Computed values

According to SevenNet-l3i5 (machine-learned potential), the neutral Ta_i defect in HfTa3C2 (P63/mmc) (48-atom host supercell, chemical potentials taken from the elemental phases) has a formation energy of 5.8 eV. At the DFT (PBEsol) level, the neutral Si_Ni defect (site 3 of 5) in FeNi14Si (P4/mmm) (32-atom host supercell, chemical potentials taken from the elemental phases) shows a formation energy of -1.8 eV. According to hybrid DFT (HSE06), the neutral B_i defect in La2Pd4GaAs3 (P-4m2) (30-atom host supercell, chemical potentials taken from the elemental phases) (remark: doubtful: it includes the strain energy of another functional's geometry) has a formation energy of 2.4 eV. At the MS-B86bl level, the neutral Vac_Ta defect in Hf2TaMoSi2 (Pmc21) (24-atom host supercell, chemical potentials taken from the elemental phases) (remark: doubtful: it includes the strain energy of another functional's geometry) shows a formation energy of 3.4 eV. According to DFT (r2SCAN), the neutral Vac_Ga defect in La2Ga2Sn (P4/mbm) (30-atom host supercell, chemical potentials taken from the elemental phases) has a formation energy of 1.2 eV. At the DFT (LDA) level, the neutral Pt_Ti defect (15-fold site) in Ti5Pt3 (P63/mcm) (32-atom cell, Ti-rich growth conditions) (remark: doubtful: it includes the strain energy of another functional's geometry) shows a formation energy of 2.1 eV. At the optPBE-vdW level, the neutral Cu_Li defect in Li2Cu2TeO6 (C2/m) (33-atom host supercell, chemical potentials taken from the elemental phases) (remark: doubtful: it includes the strain energy of another functional's geometry) shows a formation energy of 3.5 eV. At the hybrid DFT (HSE06) level, the neutral Vac_Al defect (site 2 of 3) in InGaAl3N5 (Imm2) (50-atom host supercell, chemical potentials taken from the elemental phases) shows a formation energy of 9.5 eV. According to hybrid DFT (HSE06), the neutral Vac_La defect (site 1 of 2) in La3Cu4Zn7 (C2/m) (28-atom host supercell, chemical potentials taken from the elemental phases) (remark: doubtful: it includes the strain energy of another functional's geometry) has a formation energy of 2.6 eV. According to mBEEF, the neutral Vac_Ir defect (next to 12 Ir) in ZrIr7 (Fm-3m) (32-atom cell, Ir-rich growth conditions) (remark: doubtful: it includes the strain energy of another functional's geometry) has a formation energy of 2.9 eV. According to SevenNet-l3i5 (machine-learned potential), the neutral Vac_Ta defect in TaW4 (I4/m) (25-atom cell, Ta-rich growth conditions) has a formation energy of 3.7 eV. According to MACE-MPA-0 (machine-learned potential), the neutral Vac_Al defect (site 2 of 5) in Ga2Al5As7 (Cm) (42-atom host supercell, chemical potentials taken from the elemental phases) has a formation energy of 3.0 eV. At the DFT (PBEsol) level, the neutral Vac_W defect (site 1 of 4) in ordered TaW4.5Mo0.5 (I4/mmm) (24-atom host supercell, chemical potentials taken from the elemental phases) shows a formation energy of 3.7 eV. According to DFT (PBEsol), a neutral O vacancy (site 11 of 12) in PbBi3Fe3TiO12 (P1) (40-atom cell, from the pure elements) (remark: not the ground state) has a formation energy of 3.0 eV. According to mBEEF, the neutral Al_Sr defect in Sr2Pt4AlSi3 (P-4m2) (30-atom host supercell, chemical potentials taken from the elemental phases) (remark: doubtful: it includes the strain energy of another functional's geometry) has a formation energy of 3.0 eV. At the DFT (PBEsol) level, a neutral Ca vacancy in CaTa2O6 (C2/m) (36-atom cell, from the pure elements) shows a formation energy of 11.5 eV. At the SevenNet-l3i5 (machine-learned potential) level, the neutral As_In defect (next to 2 As and 2 P) in InAlPAs (Pmm2) (32-atom host supercell, chemical potentials taken from the elemental phases) shows a formation energy of 1.2 eV. At the r²SCAN+D3(BJ) level, the neutral Vac_Ru defect in Ti3RuCu2 (P4/mmm) (24-atom host supercell, chemical potentials taken from the elemental phases) (remark: doubtful: it includes the strain energy of another functional's geometry) shows a formation energy of 3.2 eV. According to DFT (r2SCAN), the neutral Vac_Ti defect in Ti2PtSi2 (P4/mbm) (30-atom host supercell, chemical potentials taken from the elemental phases) has a formation energy of 2.3 eV. According to hybrid DFT (HSE06), the neutral Vac_Au defect (next to 1 Au, 1 Cu and 6 Sn) in AuCuInSn3 (P3m1) (36-atom host supercell, chemical potentials taken from the elemental phases) (remark: doubtful: it includes the strain energy of another functional's geometry) has a formation energy of 0.6 eV. According to r²SCAN+SOC, the neutral Vac_In defect in HfZr6In (P4/mmm) (32-atom host supercell, chemical potentials taken from the elemental phases) (remark: doubtful: it includes the strain energy of another functional's geometry) has a formation energy of 3.7 eV. At the BLYP level, a neutral Ir vacancy in IrNiSi (P4/nmm) (24-atom cell, from the pure elements) (remark: doubtful: it includes the strain energy of another functional's geometry) shows a formation energy of -0.4 eV. According to MACE-MPA-0 (machine-learned potential), the neutral Ga_P defect (site 3 of 3) in Ga8NP7 (R3) (32-atom host supercell, chemical potentials taken from the elemental phases) has a formation energy of 0.7 eV. At the GAM level, the neutral H_i defect in Au2Bi3 (P63/mmc) (30-atom cell, Au-rich growth conditions) (remark: doubtful: it includes the strain energy of another functional's geometry) shows a formation energy of 1.4 eV. According to PET-OMAD-S (machine-learned potential), a neutral Au vacancy (site 1 of 4) in AuInSn (Cm) (36-atom cell, from the pure elements) has a formation energy of 1.0 eV. At the BEEF-vdW level, the neutral B_Rh defect (site 3 of 4) in Rh4Cu2B3 (Amm2) (36-atom host supercell, chemical potentials taken from the elemental phases) (remark: doubtful: it includes the strain energy of another functional's geometry) shows a formation energy of 3.4 eV. At the DFT (r2SCAN) level, the neutral Vac_B defect (site 5 of 5) in Ga2B5P6Sb (R3m) (42-atom host supercell, chemical potentials taken from the elemental phases) (remark: doubtful: a label or description may not fit the structure that was computed) shows a formation energy of 1.4 eV. According to SevenNet-l3i5+D3(BJ) (machine-learned potential), the neutral Vac_O defect (site 1 of 10) in ordered Ta1.5Nb0.5O5 (P1) (28-atom host supercell, chemical potentials taken from the elemental phases) has a formation energy of 5.8 eV. At the DFT (PBEsol) level, the neutral Vac_Al defect (site 7 of 7) in GaAl7P3As5 (Pm) (32-atom host supercell, chemical potentials taken from the elemental phases) shows a formation energy of 4.2 eV. According to SevenNet-0 (machine-learned potential), the neutral In_i defect in InBi4Se7 (P-3m1) (36-atom host supercell, chemical potentials taken from the elemental phases) (remark: doubtful: it includes the strain energy of another functional's geometry) has a formation energy of 0.8 eV. According to hybrid DFT (HSE06), the neutral Vac_Mo defect (site 3 of 4) in TaMo15 (Pm-3m) (32-atom cell, Ta-rich growth conditions) (remark: doubtful: it includes the strain energy of another functional's geometry) has a formation energy of 4.1 eV. According to rVV10, the neutral Vac_Te defect (3-fold site) in GeBiTe3 (P-1) (30-atom host supercell, chemical potentials taken from the elemental phases) has a formation energy of 0.6 eV.